First-principles data

Calculations on Pt substituted at the Ni position in non-crystalline Ni$_{50}$Zr$_{50}$ (site-averaged) with RPBE on r²SCAN geometries (remark: not checked against measurements; a learned potential made the glass; only 2 sites gave a value) yield a substitution energy (against bulk Pt and bulk Ni) of -1.20 eV.
With DFT (r2SCAN), we obtain for wurtzite-type GaN with zinc substituted on 8.33% and hafnium on 8.33% of the cation sites ((0001) film, +2% biaxial strain, one Ga$_{40}$Zn$_4$Hf$_4$N$_{48}$ SQS) (remark: not checked against measurements) a lattice constant a of 3.292 Å and a lattice constant c of 5.138 Å.
Calculations on an N atom (in C6H18N3Zr; bonded to 2 C and Zr; one of 2 alike) of the adsorbed product of the step O-H* + Zr(NMe2)4 → O-Zr(NMe2)3* + HNMe2 on ZrO$_2$(001) (monoclinic, hydroxylated, bridging OH at 7.5 nm⁻²) (adsorbed at a surface density of 0.93 × 10¹⁴ per cm²) with PBEsol ΔSCF on r²SCAN+rVV10 geometries (remark: not checked against measurements; the product may have lower forms) yield a core-level N 1s binding-energy shift (relative to N bonded to 2 C and Zr in gaseous Zr(NMe2)4) of -0.49 eV.
With LAK on r²SCAN geometries, we obtain for an O atom (bonded to 1 In, 1 Ga and 2 Zn; 2.97 Å from the defect) at an O vacancy with one H 3.4 Å away (charge -1; as H on metal; the missing O was bonded to 3 In and 1 Ga; the metals nearest to the vacant site are Ga at 1.5 Å, Zn at 1.9 Å, Ga at 2.2 Å, Zn at 3.2 Å and Ga at 3.3 Å) in amorphous InGaZnO4 (remark: such values missed their lab check; a learned potential made the glass; metals trap two of the electrons, and in HSE06 such forms are almost never as stable as charge +1) a quadrupole coupling C_Q of ¹⁷O of -2.40 MHz.
With r²SCAN + one-dimensional multiphonon theory with HSE06 coupling, we obtain for the v$_{\mathrm{O}}$-C$_{\mathrm{O}}$ complex in alpha-aluminum oxide (R$\bar{3}$c) (total magnetic moment 0 μB for q = +2 and 1 μB for q = +1, metastable configuration at q = +2) (remark: a lower electronic state was found; the carrier changes its orbital on the way; one vibration describes it poorly; from an extrapolated curve; other routes probably dominate; such values missed their lab check badly, and real capture can be far faster) a direct multiphonon capture cross-section at 300 K (electron capture at charge +2) of 1.4e-17 cm².
Calculations on a bilayer of HfSSe (Se-Hf-S from the bottom) on HfSSe (S-Hf-Se from the bottom) in AbC AcB stacking (atomic planes listed from the bottom, A/B/C for anions and a/b/c for cations) with rev-vdW-DF2 (remark: not checked against measurements; sensitive to the choice of valence shells) yield an interlayer spacing between the facing atomic planes of 3.116 Å.
With hybrid DFT (HSE06), we obtain for Li$_{\mathrm{Zr}}$ in ordered Hf$_{0.5}$Zr$_{0.5}$O$_2$ (P2$_1$) (alloy with an ordered atomic arrangement) (remark: the host's gap may be too narrow) a transition level above valence band (+2/+1) of 0.90 eV, a transition level below conduction band (+2/+1) of 4.84 eV, a transition level above valence band (+1/-1) of 1.34 eV, a transition level below conduction band (+1/-1) of 4.40 eV, a transition level above valence band (-1/-3) of 1.70 eV and a transition level below conduction band (-1/-3) of 4.03 eV.
Calculations on F diffusion along the coherent interface of W(001) with TiN(001) (coincidence-site match of 1:1 surface cells, θ = 0°, TiN strain 5.9%, 5.9%) with DFT-PBEsol (remark: the same calculation in r2SCAN missed its lab check; an idealized interface; metastable, as the host can rebuild around the defect) yield a migration barrier of the interstitial F (along [010]) of 0.65 eV and a migration barrier of the interstitial F (along [-100]) of 0.65 eV.
With hybrid DFT (HSE06), we obtain for interstitial H in amorphous Sn-Zn-O with an Sn/Zn atomic ratio of 2/1 (site-averaged) (remark: a learned potential made the glass; not checked against measurements; the RPA puts such levels lower in energy) a transition level below conduction band (+1/-1, counting only the hydride at -1) of -1.22 eV.
Calculations on a single Ti adatom at an A step (with a square microfacet) of Co(0001) with r²SCAN+rVV10 (remark: this method missed its lab check on metal adatoms) yield an adsorption energy at the step's foot, from the free atom (negative if bound) of -5.410 eV.
With DFT (LDA), we obtain for the antipolar Pbca phase of HfO$_2$ with Tb substituted on 12.5% of the cation sites and 3.12% of the O sites vacant for charge compensation (zero stress, one Hf$_{28}$Tb$_4$O$_{62}$ special quasirandom structure (SQS)) (remark: not checked against measurements) an energy relative to the polar Pca21 phase of -2.5 meV per formula unit.
Calculations on the band of the O-H stretch of hydrogen-bonded OH bonded to Si and Ta (one mode per cell) at the reacting site before the step Ta-O-H* + HfCl4 → Ta-O-HfCl3* + HCl (earlier: TaCl5 binds at O-H and loses Cl as HCl, then H2O replaces the grafted group's Cl with OH, releasing HCl (four times)) on (101) surface of α-cristobalite SiO$_2$ with 4.9 Q³ silanols/nm² (cell covering 1.6 square nanometres) with rev-vdW-DF2 (remark: not checked against measurements) yield an infrared intensity (per cell, field normal to the surface) of 130 km/mol.
With DFT (r2SCAN), we obtain for the P$_{\mathrm{N}}$-Ca$_{\mathrm{Ga}}$ complex in wurtzite gallium nitride (charge +1, atom: Ga with 3 N at 1.86 to 2.09 Å and 1 P at 2.16 Å, 2.2 Å from the defect) a Bader charge of Ga (ground state) of 1.38 e and a change in the Bader charge of Ga (from the perfect crystal) of -0.23 e.
Calculations on the Ga$_{\mathrm{As}}$-C$_{\mathrm{As}}$ complex in cubic gallium arsenide (charge 0, spin 1/2, about Cs symmetry, nucleus: As with 4 Ga at 2.46 to 2.48 Å, 3.79 Å from the atom with the most spin, mean of 2 alike) with DD-PBE0 on HSE06 geometries (remark: probably depends on the cell's size) yield a quadrupole coupling eQVzz/h of ⁷⁵As of 28.1 MHz and a net spin on the atom (in its Voronoi cell) of 0.027 electrons.
With ωB97M-V/SMD//B3LYP-D4, we obtain for the forward reaction of the aqueous equilibrium Si(OH)$_3$(N(CH$_3$)(SiH$_3$)) + HF ⇌ SiH$_3$(NHCH$_3$) + SiF(OH)$_3$ (1 molar in pure water, molecules treated as undissociated, explicit solvent omitted) (remark: checked against only a few measurements; the continuum hydrates HF too weakly) a Gibbs energy of reaction at 25 °C of -78.5 kJ/mol and an electronic energy of reaction of -68.4 kJ/mol.
Calculations on the v$_{\mathrm{O}}$-Y$_{\mathrm{Hf}}$ complex in monoclinic hafnia (defect charge -1, O site with CN = 3, host d(O–Hf) = 2.04–2.14 Å) with DFT (r2SCAN) (remark: such values missed their lab check, which had only other elements; the frozen core may make Hf's shifts 10 to 20% too large) yield an initial-state Hf 4f binding-energy shift from the perfect crystal (one atom 2.6 Å from the defect's centre) of -0.62 eV, an initial-state Hf 4f binding-energy shift from the perfect crystal (one atom 2.8 Å from the defect's centre) of -0.34 eV and an initial-state Hf 4f binding-energy shift from the perfect crystal (one atom 3.8 Å from the defect's centre) of -0.21 eV.
Calculations on an MFM capacitor at 0 V (ferroelectric: tetragonal P4mm KNbO$_3$ (001), both electrodes: V (001)) (17 cation planes thick, ending in KO, bcc V strained to fit the film, started as one domain, polarity named as it started) with RPBE on r²SCAN+rVV10 geometries (remark: not checked against measurements; the electrode is strained by up to 5.8%; the film split into two opposed domains, so its polarization and field are only means; sensitive to the k-mesh; carriers spilled into the film in r2SCAN+rVV10, so barriers and fields reflect a pinned band edge, not the interface; rough, as the potential in the film isn't linear) yield an out-of-plane electric field in the film (negative if it opposes the polarization) of 0.0 MV/cm.
Calculations on an O atom (bonded to 1 In and 3 Zn at 2.00 to 2.26 Å) in amorphous In-Zn mixed oxide with a molar In-to-Zn ratio of 1:5 (defect-free, melt-quenched sample 6) with HSE06 on r²SCAN geometries (remark: such values missed their lab check; a learned potential made the glass) yield a quadrupole coupling C_Q of ¹⁷O of 4.27 MHz.
Calculations on Se$_{\mathrm{F}}$ in sellaite (magnesium fluoride) (dopant-favourable growth limit, (Δμ_Se, Δμ_F) = (0, -4.27) eV with respect to the elements) with r²SCAN with HSE06 band edges (remark: an unsure finite-size correction; not checked against measurements) yield a formation energy with Fermi level at valence band top (charge +5) of -6.76 eV, a formation energy with Fermi level at valence band top (charge +4) of -6.52 eV, a formation energy with Fermi level at valence band top (charge +3) of -5.68 eV and a formation energy with Fermi level at valence band top (charge +2) of -2.96 eV.
Calculations on Y on Zr's site next to Y on Zr's site in ZrSiO4 (I41/amd) (in its lowest form at each charge) with HSEsol (remark: the supercell may bias an open shell's anisotropy; not checked against measurements) yield a slope of the formation energy with tensile biaxial strain in the (001) plane (charge -1, Fermi level at the valence band top) of -330 meV/%, a slope of the formation energy with tensile strain under uniaxial stress along [100] (charge -1, Fermi level at the valence band top, minimum over orientations) of -169 meV/% and a slope of the formation energy with tensile strain under uniaxial stress along [100] (charge -1, Fermi level at the valence band top, maximum over orientations) of -143 meV/%.
With r²SCAN+rVV10//rev-vdW-DF2, we obtain for the reaction CHC* → C2* + H* on Al/Cu-terminated η2-CuAl(001) (axes b < c < a) (remark: not checked against measurements) a reaction energy (each species adsorbed separately) of 0.19 eV.
Calculations on a wurtzite-phase Zn$_{0.67}$Mg$_{0.33}$O (0001) layer between two grounded Ti-terminated TiB$_2$ (0001) contacts (8 cation monolayers (ML), ordered zigzag-chain arrangement of the rarer cation, AlB$_2$-type TiB$_2$ lattice-matched to the film by strain, one domain) with LDA on r²SCAN+rVV10 geometries (remark: the same calculation in HSE06 missed its lab check; the electrode is strained by up to 7.3%; an interface reacted; carriers spilled into the film in r2SCAN+rVV10, so barriers and fields reflect a pinned band edge, not the interface) yield an electron barrier (interface that the polarization points away from) of -1.20 eV, an electron barrier (interface that the polarization points toward) of 0.14 eV, a hole barrier (interface that the polarization points away from) of 2.83 eV and a hole barrier (interface that the polarization points toward) of 1.49 eV.
Calculations on an ordered monolayer of the alcohol C8H18O (R-OH → RO* + H*, R = octyl, H* on a surface anion) on clean (110) facet of RuO$_2$ with BEEF-vdW on rev-vdW-DF2 geometries (remark: not checked against measurements; r2SCAN+rVV10's magnetism here may be an artefact; a small difference, which magnifies errors; at one density or more, without spin, though the layer may be magnetic) yield a reaction energy per added molecule (on going from 2.55 to 3.40 per nm², negative if favourable) of -1.5 eV.
With r²SCAN molecular dynamics, we obtain for the recoil ejection of I from the surface of (100) face of silicon, 2×1 reconstructed and covered with one hydrogen per dimer atom, after 3.4 hydrogen atoms per square nanometer are swapped for iodine (outermost I atom with 1 I-Si bond to the surface, 4.355 eV recoil along the outward surface normal, 1.18 nm² cell, 0 K, single trajectory) a rise of the I (at 20.59 fs) of 0.51 Å, a rise of the I (at 42.59 fs) of 1.00 Å, a rise of the I (at 71.19 fs) of 1.53 Å, a rise of the I (at 106.39 fs) of 2.02 Å and a rise of the I (at 152.59 fs) of 2.50 Å.